Computed values

amorphous Al2O3 with 7.2 OH per nm², AsH3 adsorbed, 1.11 nm² cell by HSE06-D3(BJ)//r2SCAN+rVV10 (remark: not checked against measurements; one patch of a glass that a learned potential made; the slab has a lower form) => molecular adsorption energy (negative if bound) -0.48 eV
gas-phase dissociative electron attachment e⁻ + Ta(NtBu)H3 → Ta(NtBu)H2⁻ + H by PBE0-D3(BJ)//ωB97X-D3(BJ) (remark: not checked against measurements; a ground state's spin is unsure) => thermochemical threshold energy at 0 K 2.45 eV
molybdenite (MoS₂) (P6₃/mmc), La substituting for Mo by HSE06 (remark: the carriers may be the host's own; not converged with the cell's size; not checked against measurements) => zero phonon line (electron capture at charge 0) 1.14 eV, relaxation energy (electron capture at charge 0) 0.02 eV, emission peak if radiative (electron capture at charge 0) 1.12 eV, emission width at 300 K (electron capture at charge 0) 0.08 eV
reaction RuO(EtCp)* → Ru(EtCp)* + O* on Ru(0001) by rev-vdW-DF2 (remark: this method missed its lab check) => activation barrier from the adsorbed reactant 0.16 eV
ZrO₂ in space group Pca2₁ (No. 29), (111) film with εxx = εyy = +3% in the film plane, monodomain, index 1 for the long axis, index 3 for the polarization direction relative to fluorite by PBEsol (remark: not checked against measurements) => piezoelectric constant d33,f of a clamped film (along its normal) 1.23 pm/V
polar orthorhombic (Pca21) ZrO2 with Y on 6.25% of the cation sites, Gd on 6.25% of the cation sites and compensating vacancies on 3.12% of the O sites, stress-free, one quasi-random Zr28Y2Gd2O62 cell, single domain, axis 1 the long one and 3 along the polarization as counted from fluorite by HSE06 (remark: not checked against measurements; a more distorted form of the stress-free polar phase is lower) => piezoelectric constant d33 -0.8 pm/V, piezoelectric constant d31 -0.9 pm/V, piezoelectric constant d32 -2.3 pm/V, piezoelectric constant d15 -0.7 pm/V, piezoelectric constant d24 9.9 pm/V, piezoelectric constant d33,f of a clamped film (along c) -1.86 pm/V
molecularly adsorbed H(acac) on Mo(110), Hacac: acetylacetone (enol) by rev-vdW-DF2 => zero-point energy change on adsorption -0.07 eV, net Bader charge on the adsorbate -1.18 e, work function change on adsorption (one adsorbate per 1.12 nm²) -0.87 eV, highest harmonic wavenumber of the adsorbate 3069 cm-1
free-standing HfO₂ slab (parent phase: tetragonal P42/nmc, orientation: (110), cation layers: 6), indexed in a 3.6 × 3.6 × 5.2 Å basis, double-sided HF adsorption, 2 per side per 26 Å² cell by r2SCAN+rVV10 (remark: not checked against measurements; it may have no barrier to the lower form; only metastable) => surface stress along the cell's 5.04 Å edge (positive if tensile) 0.93 N/m, surface stress perpendicular to the cell's 5.04 Å edge (positive if tensile) 1.56 N/m, magnitude of the shear surface stress along the cell's 5.04 Å edge 0.00 N/m
anatase TiO₂ supercell of 8 formula units with 1 Sr and 2 Ta substituting for Ti, most stable configuration found, cell and ions fully relaxed, P1 symmetry, ideal anatase axes (a ≤ b), single-domain response at fixed strain, T = 0 K by PBEsol (remark: the same calculation in r2SCAN+rVV10 missed its lab check; the cell is polar, so this may be a frozen ferroelectric's response) => lowest principal static permittivity 23.4, middle principal static permittivity 35.6, highest principal static permittivity 65.8
[Ba(H₂O)₉]²⁺ + C₂H₃O₂⁻ = [Ba(C₂H₃O₂)(H₂O)₇]⁺ + 2 H₂O (aqueous), ligand, in any protonation state: acetate by LC-ωPBE-D3(BJ)/SMD//B3LYP-D4 with no outer waters (remark: the same calculation in ωB97M-V/SMD missed its lab check; the method's mean absolute error on like measurements is 8.8 log units) => log10 of the binding constant at 25 °C 3.4
layered hexagonal AlN (layers constrained to be planar) co-doped with 4.17% Be on the cation sublattice and 4.17% O on the anion sublattice, relaxed lattice parameters and positions (zero stress), one Al₄₆Be₂N₄₆O₂ SQS, no configurational averaging by r2SCAN+rVV10 (remark: not checked against measurements) => lattice constant a 3.282 Å, lattice constant c 4.123 Å
NH* on Si-terminated TiSi₂(021) (C49 phase, cell with a < c < b) by rev-vdW-DF2 (remark: this method missed its lab check) => formation energy (against NH3(g) and H2(g)) -0.88 eV
gaseous Mo(PF3), name: (trifluorophosphine)molybdenum by ωB97M-V//ωB97X-D3(BJ) (remark: a ground state's spin is unsure) => ground-state spin multiplicity 5
reaction of OH⁻ with GeH(GeH₃)F-H (a germanium cluster model) in water that breaks the Ge–H bond, 1 M etchant, 3 more waters treated explicitly, associative channel by LC-ωPBE-D3(BJ)/SMD//B3LYP-D4 (remark: this method missed its lab check; no saddle was found, so a constrained structure stands in for it; in ωB97M-V/SMD it lies below a neighboring minimum, so is no barrier from that side) => Gibbs energy of the first transition state relative to the separated reactants (Ge-O forms, 25 °C) 30.0 kJ/mol
InGaZnO₄ (P2/m), W–vacancy complex (W_In–v_In), Ga and Zn ordered in rows, charge +1, spin 1/2, on the In site with 6 O at a mean 2.19 Å and the In site with 6 O at a mean 2.19 Å, about C1 symmetry, nucleus: In with 6 O at 2.12 to 2.25 Å, 2.22 Å from the atom with the most spin by r2SCAN on HSE06 geometries (remark: the isotropic part lacks core polarization) => isotropic ¹¹⁵In hyperfine coupling a -85.5 MHz, axial ¹¹⁵In hyperfine coupling b (A∥ = a + 2b) -2.53 MHz
the reaction CHC* → CH* + C* on Ir(211) by harmonic transition-state theory on r2SCAN+rVV10//rev-vdW-DF2 (remark: the same calculation in rev-vdW-DF2 missed its lab check on barriers) => log10 of the forward rate constant in s⁻¹ (200 °C) -0.7, log10 of the forward rate constant in s⁻¹ (300 °C) 1.8, log10 of the forward rate constant in s⁻¹ (400 °C) 3.5, log10 of the backward rate constant in s⁻¹ (300 °C, per site at unit coverages) 3.0
amorphous SiO2 with 4.1 OH per nm², reaction O-SiH2(NHtBu)* + H2O → O-SiH2(OH)* + tBuNH2 (co-reactant's ligand exchange; following O-H* + SiH2(NHtBu)2 → O-SiH2(NHtBu)* + tBuNH2; the grafted Si is bonded to one O of the surface), 1.45 nm² cell by ωB97M-V//r2SCAN+rVV10 (remark: r2SCAN+rVV10 missed its lab check on barriers; a higher saddle may lie on the way; one patch of a glass that a learned potential made) => activation barrier (from the adsorbed state) 0.27 eV, transition-state energy (relative to the separated reactants) -0.15 eV, overall barrier (largest rise from any state to a later one, desorption included) 0.27 eV
B at the Σ11 STGB (boundary plane (113), tilt axis [11̄0]) in fcc Rh, interstitial dopant, areal concentration 8.35×10¹⁸ m⁻² by LAK + Landauer transport (remark: the same calculation in r2SCAN missed its lab check on pure metals' clean boundaries; may not be converged) => specific resistance added to the clean boundary's 0.165 fΩ m², specific resistance 0.351 fΩ m², mean electron reflection probability 45.5 %, Landauer conductance per area 1.298 ×10¹⁵ S/m²
reaction Pt(MeCp)(CH3)* → Pt(MeCp)* + CH3* on Pt(111) by harmonic transition-state theory on RPBE//rev-vdW-DF2 => log10 of the forward rate constant in s⁻¹ (200 °C) 5.0, log10 of the forward rate constant in s⁻¹ (300 °C) 6.3, log10 of the forward rate constant in s⁻¹ (400 °C) 7.3, log10 of the backward rate constant in s⁻¹ (300 °C, per site at unit coverages) -2.0
loss of one O atom from adsorbed CH₃C(O)CC(CH₃)O to the Al/Rh-terminated RhAl(110) surface, leaving CH₃CCC(CH₃)O* and O* by r2SCAN+rVV10//rev-vdW-DF2 (remark: not checked against measurements) => reaction energy (each species adsorbed separately) -0.25 eV
Ag located at the Σ5 (001) twist grain boundary of fcc Cu, 1 solute atom per 0.64 nm² by PBEsol (remark: only its sign in r2SCAN was checked against measurements) => Rice-Wang change in the work of separation per solute atom (negative if embrittling) (solute at its most stable site on either fracture surface) -0.17 eV
PtSbS (P2₁3), geometry optimized at the r²SCAN level by LAK + Boltzmann transport with a constant mean free path (remark: not checked against measurements) => transverse orbital magnetoresistance Δρ/ρ (averaged over three axes, with field times mean free path at 100 T nm) 1.6 %, transverse orbital magnetoresistance Δρ/ρ (averaged over three axes, with field times mean free path at 1000 T nm) 66 %, longitudinal orbital magnetoresistance Δρ/ρ (averaged over three axes, with field times mean free path at 100 T nm) 0.43 %, longitudinal orbital magnetoresistance Δρ/ρ (averaged over three axes, with field times mean free path at 1000 T nm) 12 %
diamond cubic Si (Fd-3m), Al on Si's site next to As on Si's site, charge 0, atom: As with 3 Si at 2.40 Å and 1 Al at 2.48 Å, part of the defect by HSE06 ΔSCF on r2SCAN geometries (remark: such values missed their lab check; one k-point can split like atoms by about 0.3 eV) => core-level As 3d binding-energy shift (relative to As on Si's site at charge +1) -0.69 eV
NH₂/NH-terminated β-Si₃N₄(0001) (6.0 NH₂ nm⁻², 6.0 NH nm⁻²), reaction N-H* + N-SiH2(NHtBu)* → (N)2SiH2* + tBuNH2 (later ligand exchange; following N-H* + SiH2(NHtBu)2 → N-SiH2(NHtBu)* + tBuNH2; the grafted Si is bonded to one NH of the surface), surface supercell of 1.50 nm² by ωB97M-V//r2SCAN+rVV10 (remark: not checked against measurements) => reaction energy (to the separated products) 0.61 eV, reaction energy (to the adsorbed products, before desorption) 0.30 eV, desorption energy of the gaseous product 0.32 eV